Computed values

| Compound | Space group | Case | Method | Remark | Electron effective mass m* [m0] |
|---|---|---|---|---|---|
| GeSi$_{2}$O$_{6}$ | C2 | - | DFT-PBE | - | 0.54 |
| SnSi$_{2}$Ge$_{3}$ | Imm2 | - | DFT (r2SCAN) | - | 0.26 |
| Cs$_{2}$AgYCl$_{6}$ (cesium silver yttrium chloride) | Fm$\bar{3}$m | - | DFT-PBEsol | - | 0.39 |
| ordered Na$_{1.5}$Li$_{1.5}$Sb | P3m1 | - | DFT-PBE | - | 0.12 |
| Sr2HfPbO6 | Fm-3m | - | DFT-PBEsol | - | 0.32 |
| MgZnW$_{2}$O$_{8}$ (magnesium zinc tungsten oxide) | P2 | +1% [001] uniaxial strain, lateral dimensions fixed | DFT-PBEsol | - | 1.85 |
| CdZnSi$_{2}$O$_{6}$ | R3 | - | PBE+D3(BJ) | - | 0.31 |
| Ba$_{4}$InNbO$_{8}$ (barium indium niobium oxide) | C2/m | biaxial ε$_{∥}$ = +3%, (100) plane | DFT-PBE | doubtful | 2.04 |
| TiRuO3 | R-3 | - | DFT (r2SCAN) | - | 1.08 |
| CaPbSn$_{2}$O$_{6}$ (calcium lead tin oxide) | I$\bar{4}$2m | - | DFT-PBE | - | 0.39 |
| ZrSn$_{3}$S$_{7}$Se | P3m1 | - | DFT (LDA) | doubtful: the gap is so narrow that the bands may be inverted | 0.45 |
| InAlO$_{3}$ (indium aluminum oxide) | R3c | - | BLYP+D3 | - | 0.30 |
| lanthanum lutetium oxide (LaLuO$_{3}$) | P3m1 | - | revPBE | doubtful | 1.28 |
| Sr$_{2}$SnTiO$_{6}$ (strontium tin titanium oxide) | P4/mmm | - | revTPSS | doubtful | 0.66 |
| BiSbO4 | Cmmm | -1.6% biaxial strain in the (001) plane | DFT (LDA) | - | 0.38 |
| C7Si | P3m1 | - | DFT-PBEsol | - | 0.63 |